Simulation summary

Task: estimate the r²SCAN + SOC result for hexagonal Ni7 Pd1 [P-6m2].
Answer: orbital moment of Pd for c-axis magnetisation 0.027 Bohr magnetons and mL(Pd) with spins along the a direction 0.028 Bohr magnetons

Q: What does r²SCAN + SOC give for monoclinic Ag1 Cu1 Fe1 O4 [C2/m]?
A: The orbital moment of Fe with magnetisation in the [0.93 0 1] direction is 0.004 Bohr magnetons and the orbital moment μL of Fe for b-axis magnetisation is 0.021 Bohr magnetons.

Q: What does r²SCAN + SOC give for tetragonal Pd4 Pt5 Rh1 [P4/mmm]?
A: The orbital moment of Rh for c-axis magnetisation is 0.048 Bohr magnetons and the Rh orbital magnetic moment (spin quantization axis along [110]) is 0.035 Bohr magnetons.

Task: estimate the r²SCAN + SOC result for orthorhombic Mn1 Ni1 Pt1 V1 [Pmmm].
Answer: orbital moment of Mn for c-axis magnetisation 0.021 Bohr magnetons, orbital moment of Ni for c-axis magnetisation 0.000 Bohr magnetons, mL(V) with spins along the a direction -0.021 Bohr magnetons and mL(Mn) with spins along the a direction 0.015 Bohr magnetons